Simulation summary

SevenNet-l3i5 (machine-learned potential) run on Mg4ScAg3 (space group #229) (remark: doubtful: the cell and its end members may not have kept one structure) finished: energy of mixing ΔE_mix (reference states: MgSc and MgAg, both in space group Pm-3m) = 99.68 meV per atom